DFT results

crystal  space group  system  functional  remark  result
(111) CaF₂ surface  -  ligand transfer F* + SiCl2(CH3)2 → Cl* + SiFCl(CH3)2, which hands Cl to a top Ca atom (originally bonded to 7 F), 1.52 nm² cell  HSE06-D3(BJ)//r²SCAN+rVV10  not checked against measurements  ΔE_ads before reaction (negative if bound) -0.59 eV; ΔEr from isolated reactants to desorbed products -0.70 eV; reaction energy to the adsorbed products, referenced to the separated reactants, excluding desorption -1.31 eV; reaction energy of the product desorption step 0.61 eV
F occupying the oxygen site in amorphous 5:1:6 In-Ga-Zn oxide  -  at an O site originally bonded to Ga at 1.90 Å, Zn at 1.97 Å, In at 2.11 Å, Zn at 2.12 Å  r²SCAN  a learned potential made the glass; not checked against measurements; one site in one model  Fermi level, counted upwards from the conduction band minimum, at which the ion takes two electrons and parts into a neutral O vacancy and a distant ion (charge +1) 0.88 eV
unsaturated bond on a Si atom bonded to three other Si atoms, close to the interface of Al₂O₃ on Si(001)  -  0.9 Å into the Si from interface 1, the upper (001) face of Si against Al2O3, total charge 0, reaction: Si-H + NH3 → Si-NH2 + H2  r²SCAN  one path at one site in one model; an end point may not be fully relaxed; the path dips below its start; not checked against measurements  relative energy of the initial configuration (zero: neutral passivated defect alone + gaseous NH₃) 0.73 eV
bare (110)-oriented niobium surface  -  ordered monolayer of the thiol C10H5F17S (R-SH → RS* + ½ H2, R = 1H,1H,2H,2H-perfluorodecyl), 2.61 molecules per nm², 1 per cell  optB88-vdW on rev-vdW-DF2 geometries  this kind of calculation missed its lab check; such changes were mostly too negative; noisy by about 0.05 eV  ΔWF upon coating -0.91 eV
(0001)-oriented AlN with NH₂ (θ = 0.75) and NH₃ (θ = 0.25) preadsorbed on separate top Al atoms, plus HCl adsorbed at an areal density of 2.0 × 10¹⁴ cm⁻²  -  1.00 nm² cell  r²SCAN+rVV10  a rebuilt layer, which a real surface needn't reach; from a provisional projection; the polar slab has an unscreened field  mean ICOHP of the intact N–Al back bonds before modification, for surface N bonded to 1 H of the added atoms -5.73 eV; mean ICOHP of the intact N–Al back bonds after modification, for surface N bonded to 1 added H -5.57 eV
hydroxylated rutile SnO₂(110) slab, 4.7 terminal OH and 4.7 μ-OH per nm²  -  C atom (in CH3O3S; bonded to 3 H and S) of the adsorbed product of the step OH* + MeSO3H → O3SMe* + H2O, coverage 0.78 per nm²  r²SCAN on r²SCAN+rVV10 geometries  the product may have lower forms  initial-state Bader charge of C (no core hole) -0.18 e; Bader charge of C with the core hole (hole charge included) -1.22 e; ΔN_Bader of the adsorbate (core-hole state minus ground state, overestimates charge transfer) 0.12
otherwise H-terminated GaN(0001)  -  reaction H2O(g) + CH3* → OH* + CH4(g) (exchange with a surface group; the molecule's H atom bonds to the surface group's C atom, and the rest of the molecule stays on the surface) at a surface Ga atom, H on three top atoms in four, a neighbouring Ga bears H, 1.05 nm² cell  transition-state theory on r²SCAN+rVV10  not checked against measurements  common logarithm of the barrier-crossing frequency per free site, in s⁻¹, from the gas at 1 Torr and 900 °C 4.7; common logarithm of the barrier-crossing frequency per free site, in s⁻¹, from the gas at 1 Torr and 1100 °C 4.4; log10 of the rate constant in s⁻¹ from the adsorbed state at 700 °C 9.1; log10 of the rate constant in s⁻¹ from the adsorbed state at 900 °C 9.7; log10 of the rate constant in s⁻¹ from the adsorbed state at 1100 °C 10.2
SiI₃OCH(CH₃)₂ adsorbed on the Si/Ti-terminated Ti₅Si₃(0001) surface  -  -  RPBE//rev-vdW-DF2  the same calculation in rev-vdW-DF2 missed its lab check; the program warned about an electronic state; an adsorbate has partly split  E_ads (negative if bound) -1.29 eV; E_form relative to CH₄, H₂O, SiH₄, HI and H₂ gases -1.12 eV
reaction Ru(acac)2(CO)2* → Ru(CH3C(O)CC(CH3)O)(acac)(CO)2* + H* on Al-terminated RuAl(100) precovered with 2.5 CH3 per nm²  -  1.61 nm² cell, acac: acetylacetonate  harmonic transition-state theory on RPBE//rev-vdW-DF2  the barrier may be far too high, as the path may not begin at the reactant's lowest pose; any barrier to entering the layer is left out; may be too fast, as any rise to the separated fragments isn't counted  log10(sr) at 300 °C, with sr the reactive sticking coefficient without blocking by the layer -5.3
P42/nmc tetragonal Hf₀.₅Zr₀.₅O₂, Al on 12.5% of cation sites, compensating O vacancies on 3.12% of O sites  -  clamped to the polar phase's (001) plane at -2% biaxial strain, in its own lowest orientation, one quasi-random Hf14Zr14Al4O62 cell  r²SCAN+rVV10  the tetragonal cell is distorted, and is tetragonal only on average  mean net Bader charge of Hf 2.73 e
CH₂CCHCCH on Ir(100)  -  -  detailed balance with unit sticking on RPBE//rev-vdW-DF2  the same calculation in rev-vdW-DF2 missed its lab check on binding energies  common logarithm of the desorption rate coefficient k_des in s⁻¹ at 200 °C -24.0; common logarithm of the desorption rate coefficient k_des in s⁻¹ at 300 °C -16.2; common logarithm of the desorption rate coefficient k_des in s⁻¹ at 400 °C -10.8
6-layer MoS₂ in AbA BcB AbA CaC BcB CaC stacking  -  sites lettered from the bottom, anions in capitals  HSE06 on r²SCAN+rVV10 geometries  not checked against measurements  layer 6 character of the valence-band maximum (bottom layer = 1) 0.00 %; CBM energy at the K point referenced to the top-surface vacuum level -4.268 eV; fraction of the CBM probability density in layer 1 from the bottom 0.00 %; fraction of the CBM probability density in layer 2 from the bottom 0.00 %; fraction of the CBM probability density in layer 3 from the bottom 0.00 %; fraction of the CBM probability density in layer 4 from the bottom 0.00 %
Ru  P63/mmc  solute W on the (0001) surface, unreconstructed, with the A step (close-packed, with a square microfacet), on the vicinal (01-19) surface with terraces 10.5 Å wide on average, between A and B steps in turn, one W per 8.1 Å of step, with W as an adatom on the terrace, in an hcp hollow  PBEsol  converged only to about 0.04 eV  ΔΦ relative to the clean surface -0.29 eV
amorphous In-Ga-Zn oxide (In:Ga:Zn = 2:1:3)  -  In atom (with a share of the trapped electrons; neighbours O at 2.08, 2.30, 2.30, 2.37 and 2.51 Å; nearest metal In at 2.72 Å; 4.16 Å from the defect) at interstitial H (charge -1; as a hydroxyl; nearest metals Ga at 2.3 Å, Zn at 2.6 Å, Ga at 2.6 Å, In at 2.8 Å and In at 2.8 Å)  HSE06 ΔSCF on r²SCAN geometries  not checked against measurements; a learned potential made the glass; metals trap two of the electrons, and in HSE06 such forms are almost never as stable as charge +1; includes a lasting rearrangement of the glass; without the cell's charged background, about 0.2 eV higher per unit of positive charge  In 3d core-level binding energy shift relative to the In average in the defect-free film -0.33 eV
cubic Y₂O₃  No. 206  point defect Si_Y, on the Y site with 6 O neighbours at a mean 2.28 Å, net spin 0 μB at charge -1 and 1 μB at charge -2, in a metastable form at charge -1  HISS  it has rearranged away from the named sites  total mass-weighted distortion ΔQ (-1/-2) 2.46 amu^½ Å; maximum displacement of any atom between the q = -1 and q = -2 geometries 0.15 Å
β-Si₃N₄(0001) with 6.0 NH₂/nm² and 6.0 NH/nm²  -  band of the Si-N stretch of NH2 bonded to Si (mixed with the motion of the slab's own bonds; the lower in wavenumber of 2 such; one mode per cell) at the reacting site after the step N-H* + Hf(NMe2)4 → N-Hf(NMe2)3* + HNMe2, 1.5 nm² cell  rev-vdW-DF2  not checked against measurements; the product may have lower forms; less sure, as it couples to atoms that were held  absolute IR intensity A per cell (E-field perpendicular to the surface) 16 km/mol
clean, 2×1-reconstructed (001) face of silicon  -  band of the scissor of AsH2 bonded to Si (one mode per cell) at the reacting site after the step AsH3(g) → AsH2* + H* (at the two atoms of one dimer (bare Si and bare Si)), 2.4 nm² cell  rev-vdW-DF2  not checked against measurements; the product may have lower forms  absolute IR intensity A per cell (E-field perpendicular to the surface) 0.3 km/mol
HF-induced Si–H bond breaking in the silicon model cluster SiH(SiH₃)₂–H in water  -  2 further explicit waters, etchant at 1 mol/L, associative path  ωB97M-V/SMD//B3LYP-D4  this method missed its lab check  ΔG of the reactant complex vs. separated reactants (25 °C) 28.8 kJ/mol; Gibbs free energy of the first transition state (Si-F bond formation and 2 H transfers) relative to the separated reactants at 25 °C 114.8 kJ/mol; free energy of the adduct intermediate relative to the isolated reactants at 25 °C 110.2 kJ/mol; product-complex free energy at 25 °C, referenced to the free reactants -34.6 kJ/mol
aqueous [Cu(C5H7O2)2]⁻  -  distorted trigonal planar, singlet, ligand bound by 1 C and 2 carbonyl O; ligand, in any protonation state: acetylacetonate  ωB97M-V/SMD//B3LYP-D4 with no outer waters  -  Wiberg bond order between Cu and the ligand's carbonyl O 0.15; Wiberg index of the copper–carbon bond to the ligand 0.14
aqueous Al-O scission with the HF/H₃O⁺ pair as the etchant (AlF₂(H₂O)-OAl(OH)₂(H₂O) cluster for Al₂O₃)  -  3 further explicit waters, etchant at 1 mol/L, its parts already together, a path on which the metal first binds the new group  ωB97M-V/SMD//B3LYP-D4  this method missed its lab check; the metal has fewer neighbors than in many solids, so may react far more easily than its film; the metal may hold too few waters; ωB97M-V's barriers on metals are below measured ones; forms with a further bridge, which can be much lower, were left out  gas-phase electronic contribution to the activation free energy at 25 °C 126.8 kJ/mol; implicit-solvent correction to the activation free energy at 25 °C -79.3 kJ/mol; contribution of the zero-point energy change to the free energy of activation at 25 °C -2.7 kJ/mol; thermal contribution to the activation enthalpy (excluding zero-point energy) at 25 °C -1.1 kJ/mol; entropy correction (-TΔS) to the Gibbs activation energy at 25 °C -0.9 kJ/mol
Al(C2H5) adsorbed on Al-terminated Ni2Al3(10-11)  -  -  rev-vdW-DF2  -  shortest bond between an Al atom of the adsorbate and an Al atom of the surface 2.60 Å; d_Al–C of the adsorbed species 1.99 Å; d_C–H of the adsorbed species 1.10 Å; intra-adsorbate C–C bond length 1.53 Å
Zr diffusion along the Σ13 (320)[001] symmetric tilt grain boundary in fcc Cu  -  -  PBEsol  the same calculation in r2SCAN missed its lab check  relative energy of substitutional Zr, referenced to the most stable Zr state there 0.00 eV; relative energy of the substitutional Zr–vacancy pair on Cu sites, referenced to the most stable Zr state there 0.04 eV; ΔE_int for Zr (interstitial or interstitialcy, relative to the most stable Zr state there) 0.07 eV
Ni2 Si1  No. 62  Ga impurity, rich limits set by the pure elements or spontaneous vacancies, ignoring other compounds  r²SCAN  not checked against measurements; this route is in doubt  equilibrium Ea for interstitial diffusion from the ground-state site, Ni-rich 6.02 eV; equilibrium Ea for interstitial diffusion from the ground-state site, Si-rich 4.44 eV
the aqueous oxidation of the Ge-Ge bond of Ge(GeH3)2(OH)-GeH3 (a cluster model of germanium) by H2O2  -  3 further explicit waters, etchant at 1 mol/L, one-step oxidation  ωB97M-V/SMD//B3LYP-D4  this method missed its lab check; the change with temperature is unreliable; ωB97M-V's barriers for Ge and SiGe are far above those from measured etch rates  lg(k/s⁻¹) per bond from Eyring theory at 80 °C and c(etchant) = 1 mol/L -11.0